Computed values

Calculations on La2Co3Ge5 (space group Ibam, #72) with DFT-PBE yield an E_form of -0.58 eV per atom.
With r²SCAN+rVV10, we obtain for RbMnSb (space group P4/nmm, #129) an E_form of -0.52 eV per atom.
Calculations on BaLaFe7Co (space group P-3m1, #164) with DFT (r2SCAN) yield an E_form of 0.02 eV per atom.
Calculations on Zn3NiO4 (space group Cm) with r²SCAN+U yield an E_form of -1.51 eV per atom.
Calculations on Sc5NiSi2 (space group Cmcm, #63) with DFT (r2SCAN) yield an E_form of -0.63 eV per atom.
Calculations on ScMgGa (space group F-43m, #216) with DFT (r2SCAN) yield an E_form of -0.35 eV per atom.
Calculations on LaOsI (space group P-3m1, #164) with vdW-DF-cx yield an E_form of -0.75 eV per atom.
With DFT (r2SCAN), we obtain for LiRu2Cl6 (space group P-31m, #162) an E_form of -0.98 eV per atom.
Calculations on Cu3Ni2S12 (space group P2/m, #10) with r²SCAN+rVV10 yield an E_form of -0.25 eV per atom.
With DFT (r2SCAN), we obtain for Ag3Co4O8 (space group R-3m, #166) an E_form of -0.97 eV per atom.
Calculations on Na2V2B2O9 (space group P-3, #147) with DFT (r2SCAN) yield an E_form of -2.40 eV per atom.
With DFT (r2SCAN), we obtain for Mn3GaAs (space group P4/nmm, #129) an E_form of -0.30 eV per atom.
Calculations on U3N5 (space group R-3m, #166) with DFT (r2SCAN) yield an E_form of -1.61 eV per atom.
Calculations on TlTbTe2 (space group R-3m) with r²SCAN+rVV10 yield an E_form of -1.25 eV per atom.
With r²SCAN+U, we obtain for Ag2VF8 (space group P-1, #2) an E_form of -2.09 eV per atom.
With r²SCAN+rVV10, we obtain for Cs3Rb4K2As3 (space group P-3m1, #164) an E_form of -0.45 eV per atom.